Calculated properties

Tc4AlSi3 in I4/mmm
functional: r2SCAN
density ρ: 8.02 g/cc
atomization energy per atom: 5.73 eV atom⁻¹
Fermi-level density of states: 0.726 per eV per atom

sodium manganese telluride NaMnTe2 in I2_12_12_1
functional: r2SCAN
density ρ: 4.35 g/cc
energy relative to competing phases: 134 meV/atom
atomization energy per atom: 2.83 eV atom⁻¹
lab value: NaMnTe2 (P3m1): density 4.068 g/cm³ (single crystal, X-ray density, single-crystal X-ray diffraction)

lead platinum oxide PbPt2O6 in Pmn2_1, spin polarisation off
functional: r2SCAN
density ρ: 9.87 g/cc
atomization energy per atom: 4.16 eV atom⁻¹

magnesium rhodium hydride MgRh3H4 in P4/mmm
functional: r2SCAN
density ρ: 7.96 g/cc
atomization energy per atom: 3.56 eV atom⁻¹
Fermi-level density of states: 0.37 per eV per atom

LaIr2Si2 in I4/mmm
functional: PBEsol
density ρ: 11.16 g/cc
Fermi-level density of states: 0.42 per eV per atom

Cs2Mn3Se4 in Ibam
functional: PBE
density ρ: 4.68 g/cc
energy relative to competing phases: -104 meV/atom
atomization energy per atom: 3.47 eV atom⁻¹

Ga2(BO3)F3 in P31c
functional: r2SCAN
density ρ: 4.97 g/cc
energy relative to competing phases: 4 meV/atom
atomization energy per atom: 5.16 eV atom⁻¹

Be7P2Se4 in P-4m2
functional: r2SCAN
density ρ: 3.61 g/cc
energy relative to competing phases: 6 meV/atom
atomization energy per atom: 4.04 eV atom⁻¹

MnRuAl in P4mm
functional: r2SCAN
density ρ: 7.42 g/cc
energy relative to competing phases: 54 meV/atom
atomization energy per atom: 4.84 eV atom⁻¹
Fermi-level density of states: 0.39 per eV per atom

GdPt intermetallic in Cmcm
functional: r2SCAN
density ρ: 12.90 g/cc
atomization energy per atom: 6.13 eV atom⁻¹
Fermi-level density of states: 0.63 per eV per atom

cesium hydride CsH in Cmme
functional: r2SCAN
density ρ: 2.67 g/cc
energy relative to competing phases: 50 meV/atom
atomization energy per atom: 1.72 eV atom⁻¹
lab value: CsH (B1, Fm-3m): density 3.4 g/cm³; CsH (Fm-3m): cohesive energy 82.7 kcal/mol (298 K)

Ni3Ta2S8 in C2/m
functional: PBE
density ρ: 4.76 g/cc
energy relative to competing phases: 19 meV/atom
atomization energy per atom: 4.97 eV atom⁻¹